Simulation summary

Within Boltzmann equation in r2SCAN+rVV10, SnMo2O8 in No. 5 (temperature: 300) is found to have an average lattice thermal conductivity at 300 K from the Boltzmann transport equation with r2SCAN of 5.37 W/(m·K), a κ_lat along the lowest-conductivity axis (T = 300 K, r2SCAN+rVV10) of 1.12 W/(m·K), a r2SCAN Boltzmann-transport lattice thermal conductivity anisotropy (highest/lowest direction) at 300 K of 6.90, a mean phonon Γ/ω (r2SCAN+vdW, 300 K) of 3.2 % and a relative coherence contribution to the lattice thermal conductivity at 300 K (BTE, r2SCAN) of 9.00 %.

A (01-12) slab of Ni3PdO8 in No. 166 (no spin) was studied in r2SCAN (remark: may be polar), where its surface energy γ equals 1.5 J/m^2.

Within r2SCAN, from the optical spectrum, MoRe3B4 in P3m1 (wavelength: 633, thickness: 10) is found to have a conduction-electron plasma energy of 4.99 eV.

RbNaNb2Se4 in No. 11 was studied in r2SCAN+rVV10, where its density equals 5.68 g/cm^3, its E_hull (compound itself excluded from the hull) equals 76 meV per atom, its atomisation energy per atom equals 4.43 eV per atom and its density of states at the Fermi level equals 0.26 per eV per atom.